First-principles data

## SrBAsO₅ (P3₁21, No. 152)
r²SCAN results
formation energy: -2.40 eV per atom

## thallium silver telluride (TlAg₄Te₃) (P4/mmm, No. 123)
r²SCAN results
volume: 27.1 Å³ per atom

## calcium yttrium silver sulfide (CaY₂Ag₂S₅) (Cm, No. 8)
GGA-PBEsol results
density: 4.49 g/cm³

## LaCBr (C2/m, No. 12)
GGA-PBEsol results
formation energy: -1.10 eV per atom